Calculated properties

In experiments on B4C (rhombohedral, R-3m), the static permittivity is 10. Within HSEsol, monoclinic B₄C (No. 8) is found to have a static k value of 8.